First-principles data

Compound; Space group; Functional; Remark; TaVN2–NbVN2 mixing energy (P-6 endmembers as reference) [meV/atom]
hexagonal V3NbTa2N6; P-6, #174; LDA; doubtful: it includes the strain energy of another functional's geometry; -5.669